Computed values

## in-plane Cl diffusion at the Ir(111)/TiN(111) coincidence interface (Ti-terminated TiN), matched at 16:13 surface cells, rotated by 13.9°, TiN strained by 0.8% and 0.8%
RPBE results
remark: the same calculation in r2SCAN missed its lab check; an idealized interface
energy barrier for migration along [-101] of the pair formed by Cl on an Ir site and an Ir vacancy: 3.56 eV
energy barrier for migration along [1-21] of the pair formed by Cl on an Ir site and an Ir vacancy: 3.56 eV
activation energy for migration of the Cl interstitial or interstitialcy along [-101]: 1.80 eV
activation energy for migration of the Cl interstitial or interstitialcy along [1-21]: 1.80 eV